Co2PdNi9 (P4/mmm)
functional: EAM (force field)
bulk modulus: 174 GPa

Cu6AlSn (P-6m2), on the lattice of Cu6InSn
functional: DFT-PBEsol
bulk modulus: 101 GPa